[DFT-r2SCAN] TaRhGa (space group Pnma): formation energy = -0.4 eV/atom
[self-consistent phonons (a learned potential corrected by r²SCAN+rVV10, on DFT's structure as the potential relaxed it when warm)] GaO (space group Imm2): vibrational contribution to the free energy at 600 K by SCPH with an interatomic potential corrected to the r2SCAN level = -56.6 meV atom⁻¹, volume at 600 K from SCPH with an r2SCAN-corrected machine-learned potential = 15.21 Å3/atom, lattice anharmonicity σ at 600 K calculated by SCPH with an r2SCAN+rVV10-corrected machine-learning force field = 0.284
[r²SCAN+rVV10] AgGaTe2 (space group I-42d), temperature: 300: lattice thermal conductivity κL in the c direction at room temperature from the phonon BTE with the r2SCAN functional = 1.52 W m-1 K-1; vs observed: thermal conductivity = 1 W/(m K) (chalcopyrite, 300 K)
[the Boltzmann equation for a metal (on r²SCAN's electron-phonon coupling, with PBEsol's spin-orbit correction)] Zr10Al3Sb3 (space group P-62m): electronic mean free path ℓ at room temperature from r²SCAN, with any spin–orbit coupling correction included = 4.7 nm, ρph(300 K) from r2SCAN with any SOC correction = 63.51 μΩ-cm, ρ(300 K) for 8 nm × 8 nm wire (r2SCAN, SOC-corrected where applicable) = 56.4 μΩ-cm, τ_Drude(300 K) = 12.9 fs, ratio of worst-direction to best-direction resistivity in r2SCAN, after any SOC correction = 1.93, minimum over directions of the phonon-limited resistivity ρ at room temperature (r2SCAN, with SOC correction if any) = 43.08 μΩ-cm
[DFT-r2SCAN] HfZr (space group P-6m2), (11-22) surface: surface energy per unit area = 2.0 J/m2
[DFT-r2SCAN] Ru8Ir (space group I4/mmm): formation energy = 0.4 eV/atom
[DFT-r2SCAN] Ag2MgSiSe4 (space group I-4), temperature: 300: lattice thermal conductivity κL in the c direction at room temperature from the phonon BTE with the r2SCAN functional = 0.46 W m-1 K-1
[DFT-r2SCAN] CaAg2Si2 (space group I4/mmm), (213) slab: surface energy per unit area = 1.1 J/m2
[DFT-r2SCAN] α-Li3Sb: G = 26 GPa, modulus of elasticity in tension = 60 GPa
[perturbation theory (r²SCAN+U)] BaCu2O2 (space group I41/amd): high-frequency dielectric constant ε∞ used in the AMSET calculation = 5.0
[r²SCAN+rVV10] LiZr3Te6 (space group P-3m1): total magnetic moment per atom = 0.0 μB per atom
[DFT-r2SCAN] Sc2ZrN2 (space group Immm), (011) slab: E_vac − EF = 3.2 eV